Calculated properties

gas-phase reaction SiMe2Cl2 → SiMeCl2 + Me by ωB97M(2)//PBE0-D3(BJ) -> DH_298 (bond dissociation enthalpy) 398.4 kJ mol⁻¹
gas-phase reaction Cu(hfac)(NCMe) → Cu(hfac) + MeCN, NCMe: acetonitrile, hfac: hexafluoroacetylacetonato by ωB97M-V//PBE0-D3(BJ) (remark: this method missed its lab check) -> DH_298 (bond dissociation enthalpy) 125.7 kJ mol⁻¹, G(products) − G(reactants) at 298 K and 1 bar 90 kJ mol⁻¹, G(products) − G(reactants) at 500 K and 1 bar 63 kJ mol⁻¹, G(products) − G(reactants) at 700 K and 1 bar 36 kJ mol⁻¹
gas-phase reaction HfI3 → HfI2 + I by r2SCAN-D4//PBE0-D3(BJ) (remark: not checked against measurements) -> DH_298 (bond dissociation enthalpy) 367.5 kJ mol⁻¹
gas-phase reaction SiMe3(dmp) → SiMe3 + dmp, dmp: 3-dimethylaminopropyl by ωB97M(2)//PBE0-D3(BJ) (remark: not checked against measurements) -> DH_298 (bond dissociation enthalpy) 379.0 kJ mol⁻¹
the gas-phase reaction RhCp(cod) → Rh(cod) + Cp, cod: 1,5-cyclooctadiene by CCSD(T)//PBE0-D3(BJ) (remark: not checked against measurements) -> DH_298 (bond dissociation enthalpy) 416.5 kJ mol⁻¹
gas-phase reaction ReO3Me → ReO2Me + O by ωB97M-V//PBE0-D3(BJ) (remark: not checked against measurements; a ground state's spin is unsure) -> DH_298 (bond dissociation enthalpy) 615.5 kJ mol⁻¹, G(products) − G(reactants) at 298 K and 1 bar 569 kJ mol⁻¹, G(products) − G(reactants) at 500 K and 1 bar 538 kJ mol⁻¹, G(products) − G(reactants) at 700 K and 1 bar 506 kJ mol⁻¹
gas-phase reaction MoCp2H2 → MoCpH2 + Cp by ωB97M-V//PBE0-D3(BJ) (remark: not checked against measurements; unsure, as CCSD(T) disagrees; a ground state's spin is unsure) -> DH_298 (bond dissociation enthalpy) 484.6 kJ mol⁻¹, G(products) − G(reactants) at 298 K and 1 bar 407 kJ mol⁻¹, G(products) − G(reactants) at 500 K and 1 bar 355 kJ mol⁻¹, G(products) − G(reactants) at 700 K and 1 bar 303 kJ mol⁻¹
the gas-phase reaction B(NMe2) → B + NMe2 by CCSD(T)//PBE0-D3(BJ) (remark: not checked against measurements) -> DH_298 (bond dissociation enthalpy) 496.3 kJ mol⁻¹
gas-phase reaction Lu(OtBu)3 → Lu(OtBu)2 + OtBu by PBE0-D3(BJ) (remark: not checked against measurements) -> DH_298 (bond dissociation enthalpy) 429.3 kJ mol⁻¹, ΔrS(298 K, 1 bar) 161 J/(mol K)
gas-phase reaction GeMe3Et → GeMe3 + Et by ωB97M(2)//PBE0-D3(BJ) -> DH_298 (bond dissociation enthalpy) 328.2 kJ mol⁻¹
gas-phase reaction TaCl5(PH3) → TaCl5 + PH3 by ωB97M-V//PBE0-D3(BJ) (remark: not checked against measurements) -> DH_298 (bond dissociation enthalpy) 59.6 kJ mol⁻¹, G(products) − G(reactants) at 298 K and 1 bar 16 kJ mol⁻¹, G(products) − G(reactants) at 500 K and 1 bar -14 kJ mol⁻¹, G(products) − G(reactants) at 700 K and 1 bar -44 kJ mol⁻¹
the gas-phase reaction Pt(CO)3(NH3) → Pt(CO)3 + NH3 by CCSD(T)//PBE0-D3(BJ) (remark: not checked against measurements) -> DH_298 (bond dissociation enthalpy) 13.5 kJ mol⁻¹